Formula  Symmetry  Case  Functional  Result
AgInIrZr  F-43m, no. 216  constrained to the ZrIrCuIn lattice  DFT (PBEsol)  density of states within about 0.2 eV of the Fermi level 0.687 states/eV per atom; mean Fermi velocity 3.791 10⁵ m/s
BaGaSrZn  R3m, no. 160  -  vdW-DF3-opt2  density of states within about 0.2 eV of the Fermi level 1.084 states/eV per atom; mean Fermi velocity 2.225 10⁵ m/s
Ta2W3C5  Amm2  -  r2SCAN+D3(BJ)  density of states within about 0.2 eV of the Fermi level 0.494 states/eV per atom
Mo6GaSb  Pm-3  -  DFT (PBEsol)  density of states within about 0.2 eV of the Fermi level 0.488 states/eV per atom; shear modulus (Hill average) 119.9 GPa; Young's modulus (Hill average) 308.9 GPa; elastic constant C11 444.4 GPa; elastic constant C12 142.8 GPa; elastic constant C44 102.8 GPa
tetragonal C2Y  -  -1% (001) biaxial strain  rSCAN  density of states within about 0.2 eV of the Fermi level 0.244 states/eV per atom; mean Fermi velocity 9.606 10⁵ m/s; energy relative to the unstrained cell 2.514 meV/atom; mean in-plane stress, positive in tension -2.840 GPa
SrPt3Ag2  P6/mmm  -  LDA (VWN)  density of states within about 0.2 eV of the Fermi level 0.368 states/eV per atom
Rh3Zn  Pmmm  -  rev-vdW-DF2  density of states within about 0.2 eV of the Fermi level 1.133 states/eV per atom; mean Fermi velocity 2.805 10⁵ m/s
Ag2SrZn  R3m, no. 160  -  DFT-LDA  density of states within about 0.2 eV of the Fermi level 0.426 states/eV per atom; mean Fermi velocity 7.684 10⁵ m/s
ordered Sn0.25Ge0.75  R-3m, no. 166  -  HSE12  density of states within about 0.2 eV of the Fermi level 0.015 states/eV per atom
Ga2PtSiSr  I4mm, no. 107  constrained to the SrPtAl2Si lattice  DFT (r2SCAN)  density of states within about 0.2 eV of the Fermi level 0.364 states/eV per atom; Drude plasma energy (mean over directions) 5.418 eV; Drude plasma energy (in the basal plane) 5.536 eV; Drude plasma energy (along c) 5.174 eV; resistivity times mean free path, ρλ (mean over directions) 13.34 10⁻¹⁶ Ω m²; resistivity times mean free path, ρλ (in the basal plane) 12.64 10⁻¹⁶ Ω m²
AuCuMgSn  F-43m, no. 216  -  hybrid DFT (HSE06)  density of states within about 0.2 eV of the Fermi level 0.238 states/eV per atom; mean Fermi velocity 10.33 10⁵ m/s
Ge3SiSn2  Imm2, no. 44  -  DFT-LDA  density of states within about 0.2 eV of the Fermi level 0.085 states/eV per atom